Computed values

We ran r²SCAN+rVV10 on the (111) surface of brookite (Pbca) TiO2 (long axis a, with water at a chemical potential of -1.0 eV from a free molecule's energy at 0 K, lowest termination found) (remark: not checked against measurements) and found that its surface water coverage is 5.4 H2O per nm².